crystal	symmetry	system	functional	result	experiment
Cu2CdSnO4	#12	-2% biaxial strain in the (001) plane	PBEsol	lattice parameter a 11.57 angstrom; cell length b 3.177 angstrom; lattice constant c 5.965 angstrom; mass per unit volume 6.454 g/cm³; mean nearest-neighbour distance 1.905 angstrom; shortest Cu–neighbor distance in the first coordination shell 1.823 angstrom	-
MgZn5O6	P3m1	+3% uniaxial strain along [1-100]	PBEsol	lattice parameter a 3.310 angstrom; lattice constant c 15.44 angstrom; mass per unit volume 5.180 g/cm³; mean nearest-neighbour distance 1.979 angstrom; shortest O–neighbor distance in the first coordination shell 1.968 angstrom; longest O–neighbour distance in the first coordination sphere 1.991 angstrom	-
Na3MnTlIn	#20	-	PBE	lattice parameter a 7.572 angstrom; cell length b 15.71 angstrom; lattice constant c 11.25 angstrom	-
Cd2ZnS3	#156	-	PBE	lattice parameter a 4.071 angstrom; lattice constant c 10.06 angstrom; mass per unit volume 4.444 g/cm³; mean nearest-neighbour distance 2.460 angstrom	-
VSnS4	-	sheet, -1% uniaxial strain in its plane, at right angles to a shortest lattice vector	PBEsol	lattice parameter a 3.410 angstrom; cell length b 6.159 angstrom; mean nearest-neighbour distance 2.393 angstrom; distance between the outermost atomic planes 2.881 angstrom; shortest S–neighbor distance in the first coordination shell 2.350 angstrom; longest S–neighbour distance in the first coordination sphere 2.568 angstrom	-
HfZrTi2O8	#119	-	PBE	lattice parameter a 6.826 angstrom; lattice constant c 6.417 angstrom; mass per unit volume 5.482 g/cm³; mean nearest-neighbour distance 1.860 angstrom	-
TbCo2Ga3	#63	-	PBE	lattice parameter a 9.241 angstrom; cell length b 7.757 angstrom; lattice constant c 5.337 angstrom	-
rhombohedral graphite (C)	-	-1% biaxial strain in the (0001) plane	r2SCAN+rVV10	lattice parameter a 2.433 angstrom; lattice constant c 10.00 angstrom; mass per unit volume 2.335 g/cm³; mean nearest-neighbour distance 1.405 angstrom; shortest C–neighbor distance in the first coordination shell 1.405 angstrom; longest C–neighbour distance in the first coordination sphere 1.405 angstrom	unstrained C (phase not stated): density 3.52 g/cm³ (denser of two forms listed); unstrained C (rhombohedral graphite, R-3m): a = 2.456, c = 10.044 Å